Simulation summary

NiZnAl2 (P21/m), (100) surface, 12.4 Å film by MACE-MPA-0 (machine-learned potential) => surface energy 1.12 J/m2